- surface reaction N2H4(ads) → NH2NH(ads) + H(ads) on Cp-covered Ru(10-15) (1.8 Cp nm⁻²), A = 1.69 nm²: harmonic transition-state theory on RPBE//rev-vdW-DF2 (remark: any barrier to entering the layer is left out) log10 of the reaction probability per collision from the gas (300 °C, if the layer doesn't block it) -2.6
- surface reaction CH3CH2I(ads) → CH2CH2I(ads) + H(ads) on Mo(110) precovered with 2.3 ethylcyclopentadienyl groups per nm², A = 1.75 nm²: harmonic transition-state theory on r²SCAN+rVV10//rev-vdW-DF2 (remark: the same calculation in rev-vdW-DF2 missed its lab check on clean surfaces' barriers; the path may rise further; any barrier to entering the layer is left out; only an estimate, as no saddle converged; may be too fast, as any rise to the separated fragments isn't counted; a reactant or product has no intact minimum; further bonds break past the saddle) log10 of the reaction probability per collision from the gas (300 °C, if the layer doesn't block it) -0.1
- the reaction IrCp(CO)2* → Ir(cyclo[CCHCHCHCH])(CO)2* + H* on Ir(111) precovered with 1.2 (Cp) per nm², 1.61 nm² cell: harmonic transition-state theory on r²SCAN+rVV10//rev-vdW-DF2 (remark: the same calculation in rev-vdW-DF2 missed its lab check on clean surfaces' barriers; may be too fast, as any rise to the separated fragments isn't counted) log10 of the reaction probability per collision from the gas (300 °C, if the layer doesn't block it) 0.0
- breakdown of RhCl(PF3)2* into RhCl(PF3)* and PF3* on an Rh(111) surface carrying a preadsorbed B layer of 23.5 atoms per nm², A = 1.57 nm²: harmonic transition-state theory on r²SCAN+rVV10//rev-vdW-DF2 (remark: the same calculation in rev-vdW-DF2 missed its lab check on clean surfaces' barriers; the layer has a lower arrangement that the search missed; the barrier may be far too high, as the path may not begin at the reactant's lowest pose; the surface itself rearranges; the search may have missed a lower arrangement of the layer; the slab's lower magnetic state isn't used; may be too fast, as any rise to the separated fragments isn't counted) log10 of the reaction probability per collision from the gas (300 °C) 0.0